Q: What does rev-vdW-DF2 give for WO₂Br₂/W(110) (remark: a bond is so stretched that an adsorbate may be little more than its pieces)?
A: The shortest bond from adsorbate W to surface W is 2.64 Å, the shortest bond from adsorbate Br to surface W is 2.67 Å, the shortest bond from adsorbate O to surface W is 1.99 Å, the W-Br bond length within the adsorbate is 2.57 Å and the W-O bond length within the adsorbate is 1.86 Å.

Task: estimate the rev-vdW-DF2 result for W(CH₃)₄ adsorbate on the silicon-terminated (112) face of tetragonal-phase WSi₂ (remark: some starts fell apart, so it may be short-lived).
Answer: shortest bond from adsorbate W to surface W 2.53 Å, shortest bond from adsorbate W to surface Si 2.62 Å, shortest bond from adsorbate C to surface Si 1.96 Å, longest W-C bond length within the adsorbate 2.57 Å and longest W-H bond length within the adsorbate 2.14 Å